Simulation summary

cubic ordered Mg0.25Cd0.75 in Pm-3m, (111) facet, 5.1 Å film by GGA-PBE -> density of states within about 0.2 eV of the Fermi energy 0.353 states/eV per atom
trigonal In3NPAs in P3m1 by GGA-PBEsol -> density of states within about 0.2 eV of the Fermi energy 0.120 states/eV per atom
orthorhombic CoFe in Cmme by GGA-PBE -> density of states within about 0.2 eV of the Fermi energy 1.048 states/eV per atom, DOS spin polarization near E_F -64.99 %, highest spin moment of any atom 2.515 μB; vs expt.: Fe0.5Co0.5 (alloy): ordered moment 2.9 μB (for Fe, neutron diffraction)
TiRhCoAl in P4mm, (110) surface, 6.4 Å film by revPBE -> density of states within about 0.2 eV of the Fermi energy 0.484 states/eV per atom
monoclinic W3Ge2Si4 in C2/m, (001) facet, 4.5 Å film by rSCAN -> density of states within about 0.2 eV of the Fermi energy 0.423 states/eV per atom
hexagonal ordered CrAs0.5Sb0.5 in P-6m2, (11-20) facet, 3.8 Å film by GGA-PBE -> density of states within about 0.2 eV of the Fermi energy 0.466 states/eV per atom, DOS spin polarization near E_F 59.56 %, highest spin moment of any atom 3.117 μB
CoCu in P-6m2 by WC -> density of states within about 0.2 eV of the Fermi energy 1.026 states/eV per atom, avg. Fermi velocity v_F 3.112 10⁵ m/s, DOS spin polarization near E_F -66.02 %, highest spin moment of any atom 1.529 μB
hexagonal close-packed Ru, (10-10) facet, 7.1 Å film by GGA-PBE -> density of states within about 0.2 eV of the Fermi energy 1.476 states/eV per atom
Janus PtSSe in P3m1, atomically thin sheet, 3 layers by GGA-PBEsol (remark: doubtful) -> density of states within about 0.2 eV of the Fermi energy 0.156 states/eV per atom
monoclinic TiSnS4 in Cm, atomically thin sheet, 2 layers by PBE+D3(BJ) (remark: doubtful) -> density of states within about 0.2 eV of the Fermi energy 0.134 states/eV per atom
GaAlNAs in P3m1 by rSCAN -> density of states within about 0.2 eV of the Fermi energy 0.124 states/eV per atom
fcc Sn, (111) facet, 13.9 Å film by GGA-PBEsol -> density of states within about 0.2 eV of the Fermi energy 0.516 states/eV per atom
trigonal Hf2Zr2CN3 in P-3m1 by LDA -> density of states within about 0.2 eV of the Fermi energy 0.273 states/eV per atom
WGeSi in Cmcm, (001) surface, 11.6 Å film by GGA-PBE (remark: doubtful) -> density of states within about 0.2 eV of the Fermi energy 0.577 states/eV per atom
VMoN2 in P63/mmc, (10-10) surface, 12.1 Å film by GGA-PBE -> density of states within about 0.2 eV of the Fermi energy 0.485 states/eV per atom
4H-Ag by GGA-PBEsol -> density of states within about 0.2 eV of the Fermi energy 0.272 states/eV per atom, avg. Fermi velocity v_F 13.62 10⁵ m/s